With PET-OMat-S (machine-learned potential), we obtain for omega-phase titanium an energy relative to hcp of -4.65 meV atom⁻¹.